DFT results

NbPtAl2 [P4/mmm], -1.5% uniaxial strain along [001]
functional: DFT (PBEsol)
remark: without LO-TO splitting
maximum zone-center phonon frequency (no LO-TO splitting): 343 cm-1

InGa3Al2As6 [Pmm2]
functional: DFT (PBEsol)
mean atomic volume: 23.6 A^3/atom

ScVO2Cl2 [Pmm2]
functional: r2SCAN+D3(BJ)
ρ: 3.169 g/cm^3
mean nearest-neighbor separation: 2.155 angstrom
mean nearest-neighbour (NN) distance of scandium for a coordination number of 4: 2.079 angstrom
mean nearest-neighbour (NN) distance of vanadium for a coordination number of 4: 2.048 angstrom

Au3Ge [Pm-3m]
functional: DFT-LDA
density of electronic states g(E) within roughly 0.2 eV on either side of the Fermi level: 0.279 states/eV per atom
isotropic shear modulus μ (Hill approximation): 14.03 GPa
E_VRH: 40.86 GPa
c11: 164.0 GPa
c12: 149.7 GPa
c44: 22.03 GPa

cubic perovskite silver tantalate
functional: PBEsol+SOC
theoretical energy gap: 1.59 eV

SrLi2GeS2Se2 [C2], -2% biaxial strain in the (001) plane
functional: r2SCAN meta-GGA
strain energy: 5.118 meV atom⁻¹
average in-plane stress (tensile positive): -1.840 GPa

SrHfF6 [R-3m]
functional: HSE06 hybrid DFT
remark: doubtful: it includes the strain energy of another functional's geometry
E − E(Fm-3m): 92.65 meV atom⁻¹

In2Ga2PAs3 [P3m1], +3.6% uniaxial strain along [0001], other dimensions held
functional: PET-OMAD-S (machine-learned potential)
remark: without LO-TO splitting
maximum zone-center phonon frequency (no LO-TO splitting): 293 cm-1

La2Ti2GeO9 [C2/m]
functional: HSE06 hybrid DFT
theoretical energy gap: 4.35 eV

Mg2TiGa [P4/mmm]
functional: rSCAN
E_f: -0.17 eV per atom

Ca4Zn2Ni3Ru [Cm]
functional: PET-OMat-S (machine-learned potential)
mean atomic volume: 19.6 A^3/atom

NaYAs2O7 [C2]
functional: mBEEF
mean atomic volume: 14.6 A^3/atom

K4AgCl5 [R-3m]
functional: HSE06 hybrid DFT
CBM effective mass: 0.62 m0

LaTiBiO6 [P312]
functional: OFR2
CBM effective mass: 0.59 m0

Ta7Ir [I4/mmm]
functional: HSE06 hybrid DFT
theoretical energy gap: 0.00 eV

V5Pt [Cmmm]
functional: BEEF-vdW
theoretical energy gap: 0.00 eV

Be2Sn2P3As [C2]
functional: HLE17
reciprocal of the direction-averaged inverse hole effective mass: 0.268 m0

BaSrLuAsO6 [F-43m]
functional: DFT (PBEsol)
elastic-constant Debye temperature TD: 498.4 K

Sn4SiGe3 [P3m1]
functional: r2SCAN meta-GGA
remark: without LO-TO splitting
maximum zone-center phonon frequency (no LO-TO splitting): 361 cm-1

LaZrTaO6 [P4_2nm]
functional: r2SCAN meta-GGA
CBM effective mass: 2.22 m0

InGaPAs [R3m], -4.5% biaxial strain in the (0001) plane
functional: CHGNet 0.3.0 (machine-learned potential)
mean atomic volume: 23.9 A^3/atom

Ag2CuPS4 [I-4]
functional: SCAN+rVV10
CBM effective mass: 0.23 m0

Zn3CdSSe3 [R3m]
functional: HSE06 hybrid DFT
remark: doubtful: it includes the strain energy of another functional's geometry
E_f: -0.57 eV per atom

MoCu3 [Pmmn], on the lattice of MoNi3
functional: r2SCAN meta-GGA
lowest Γ-point phonon frequency excluding acoustic modes (imaginary reported as negative): 110.1 cm-1